According to ωB97M-V//ωB97X-D3(BJ), gaseous RhH(acac)(SH) (acac: acetylacetonate) has an energy of the triplet relative to the singlet of 40.9 kJ/mol.

At the r2SCAN-D4//ωB97X-D3(BJ) level, gaseous Ru(OH)Cl3 shows an energy of the triplet relative to the singlet of 16.1 kJ/mol.

At the ωB97M-V//ωB97X-D3(BJ) level, gaseous RuH(CH3O)Cl2(CO)2 shows an energy of the triplet relative to the singlet of 32.3 kJ/mol.